{"compound": "Sr2Mg5In3", "space_group": "C222", "system": "Eu substituting for Sr (Eu_Sr), 1 out of 6", "method": "DFT-PBEsol", "substitution energy [eV]": 0.0}
{"compound": "CuCo3Ni2S8", "space_group": "R3m", "system": "Cd substituting for Ni (4-fold site), 1 in 4", "method": "PET-OMat-S (machine-learned potential)", "substitution energy [eV]": 0.5}
{"compound": "BiBO3", "space_group": "P2_1/c", "system": "As substituting for Bi (As_Bi), 1 out of 8", "method": "DFT (LDA)", "remark": "doubtful: it includes the strain energy of another functional's geometry", "substitution energy [eV]": 1.4}
{"compound": "MgGeP2", "space_group": "I-42d", "system": "Rh substituting for Mg, 1 in 8", "method": "DFT (r2SCAN)", "substitution energy [eV]": 1.4}
{"compound": "Pt3Si", "space_group": "Pnma", "system": "Sn substituting for Si, 1 in 8", "method": "MS1", "remark": "doubtful: it includes the strain energy of another functional's geometry", "substitution energy [eV]": 1.1}
{"compound": "rock-salt CrN", "space_group": "Fm-3m", "system": "F substituting for N (F_N), 1 out of 16", "method": "DFT (r2SCAN)", "remark": "not the ground state; doubtful", "substitution energy [eV]": -1.2}
{"compound": "As2S5", "space_group": "Fdd2", "system": "Se substituting for S (Se_S) (next to 2 As), 1 out of 30", "method": "DFT (r2SCAN)", "remark": "doubtful: it includes the strain energy of another functional's geometry", "substitution energy [eV]": 0.1}
{"compound": "BaPd6Sb4", "space_group": "P-6m2", "system": "Cd substituting for Sb (9-fold site), 1 in 12", "method": "r²SCAN+SOC", "substitution energy [eV]": 0.4}